compound  system  method  remark  NQCC C_Q for Ga-71 [MHz]
amorphous InGaZnO4 with a low mass density of 4.75 g cm⁻³  Ga atom (bonded to 4 O; 2.30 Å from the defect) at interstitial H (charge -1; as a hydroxyl; nearest metals Ga at 2.3 Å, Zn at 2.5 Å, Ga at 2.7 Å, Ga at 2.8 Å and Zn at 3.0 Å)  HSE06 on r²SCAN geometries  such values missed their lab check; a learned potential made the glass; it may ionize in a larger cell; metals trap two of the electrons, and in HSE06 such forms are almost never as stable as charge +1; includes a lasting rearrangement of the glass  -14.6